Calculated properties

Al2TaTi3N2 in P-3m1, trigonal, P-3m1 ordering, 17% unlike pairs by r2SCAN -> formation enthalpy -1.19 eV atom⁻¹
ZnAgTe2 in Amm2, orthorhombic by r2SCAN (remark: doubtful: it includes the strain energy of another functional's geometry) -> formation enthalpy -0.23 eV atom⁻¹
Bi2AgAu2Ni3 in Amm2, orthorhombic by PET-OMat-S (machine-learned potential) -> formation enthalpy 0.21 eV atom⁻¹
HCl3 in P21/m by rev-vdW-DF2 -> formation enthalpy -0.35 eV atom⁻¹
Ni5Cu5Co2 in C2/m, monoclinic by r2SCAN -> formation enthalpy 0.08 eV atom⁻¹
Np2Se5 in P42/nmc by r2SCAN (remark: doubtful: it includes the strain energy of another functional's geometry) -> formation enthalpy -1.37 eV atom⁻¹
AlZnMg6 in P4/mmm, tetragonal by PET-OMAD-S (machine-learned potential) -> formation enthalpy 0.00 eV atom⁻¹
NiPd2Sb4 in R-3m, rhombohedral by rev-vdW-DF2 (remark: doubtful: it includes the strain energy of another functional's geometry) -> formation enthalpy -0.23 eV atom⁻¹
Sb2CuCS2 in P3m1, trigonal by SevenNet-0 (machine-learned potential) (remark: doubtful: it relaxed to a cell whose proportions differ from the given one's by over 8%) -> formation enthalpy 0.41 eV atom⁻¹
AuIrRh2Mg4 in R-3m, rhombohedral by HSE06 (remark: doubtful: it includes the strain energy of another functional's geometry) -> formation enthalpy -0.60 eV atom⁻¹
Ga2AuAgS4 in P2221, orthorhombic by PBEsol -> formation enthalpy -0.45 eV atom⁻¹
MoV3C4 in I4/mmm, tetragonal by HSE06 (remark: doubtful: it includes the strain energy of another functional's geometry) -> formation enthalpy -0.37 eV atom⁻¹
ZnBa3N2O in P4/mmm, tetragonal by WC (remark: doubtful: it includes the strain energy of another functional's geometry) -> formation enthalpy -1.07 eV atom⁻¹
TiWInC in P63mc by PBEsol -> formation enthalpy -0.41 eV atom⁻¹
CdCu2GeTe4 in I-4, tetragonal by vdW-DF2 -> formation enthalpy -0.20 eV atom⁻¹
HgCd5S3Te3 in Cm, monoclinic by HSE06 -> formation enthalpy -0.56 eV atom⁻¹
AlGa2As3 in Cm, monoclinic by PET-OMat-S+D3(BJ) (machine-learned potential) -> formation enthalpy -0.33 eV atom⁻¹
Rh3W in Pm-3m, cubic by r²SCAN+rVV10 -> formation enthalpy -0.21 eV atom⁻¹
C12H10Cl2CdN2O4 in P-1, triclinic by r2SCAN (remark: doubtful: it includes the strain energy of another functional's geometry) -> formation enthalpy -0.46 eV atom⁻¹
In2LiS3I in Cm, monoclinic by PBEsol -> formation enthalpy -0.80 eV atom⁻¹
HgNaPS4 in I-4, tetragonal by r2SCAN -> formation enthalpy -0.56 eV atom⁻¹
In3Ti5 in Cmmm, orthorhombic by PET-OMAD-S (machine-learned potential) -> formation enthalpy -0.17 eV atom⁻¹
AlPSiS in P3m1, trigonal by PET-OMAD-S+D3(BJ) (machine-learned potential) -> formation enthalpy -0.52 eV atom⁻¹
Cu4Y2Sb5 in I4/mmm, tetragonal by PET-OMAD-S (machine-learned potential) -> formation enthalpy -0.44 eV atom⁻¹